DFT results

compound, symmetry, theory, bulk modulus B [GPa]
Ag2 Cl6 Ga1 Na1, No. 146, PET-OMat-S (machine-learned potential), 28